Computed values

LaPd2Au2Zn (space group Cmmm) | r2SCAN | atomic volume 19.2 Å^3/atom
BaCu<sub>2</sub>BiSb (space group P4/nmm) | r2SCAN+rVV10 | atomic volume 24.2 Å^3/atom
As2TeI (space group R-3m) | r2SCAN+rVV10 | atomic volume 29.8 Å^3/atom
HfPt4Zn2Ga (space group P4/mmm) | r2SCAN | atomic volume 15.4 Å^3/atom
Cs<sub>2</sub>AgF<sub>8</sub> (space group C2/m) | r2SCAN | atomic volume 19.7 Å^3/atom
WRu3 (space group P-6m2) | r2SCAN | atomic volume 14.1 Å^3/atom
NiPt<sub>4</sub>CuGa<sub>2</sub> (space group P4/mmm) | r2SCAN | atomic volume 13.9 Å^3/atom
Sr<sub>4</sub>Pd<sub>3</sub>Sn (space group Pmm2) | r2SCAN | atomic volume 29.7 Å^3/atom
Ni2Pt (space group Cmcm) | r2SCAN | atomic volume 12.3 Å^3/atom
Zn<sub>2</sub>Ga (space group Pnma) | r2SCAN | atomic volume 15.9 Å^3/atom
CrFe<sub>4</sub>Rh<sub>5</sub> (space group P4/mmm) | r2SCAN | atomic volume 13.5 Å^3/atom
BiCrIrO<sub>6</sub> (space group P4<sub>2</sub>nm) | r2SCAN+U | atomic volume 11.6 Å^3/atom
Li<sub>2</sub>AgNbS<sub>4</sub> (space group Pmn2<sub>1</sub>) | r2SCAN | atomic volume 22.3 Å^3/atom
Nb<sub>14</sub>WPt (space group Cmmm) | r2SCAN | atomic volume 17.6 Å^3/atom
NbPt (space group P4/mmm) | r2SCAN | atomic volume 16.1 Å^3/atom
Mg<sub>2</sub>AuGe (space group Pmmn) | r2SCAN | atomic volume 18.0 Å^3/atom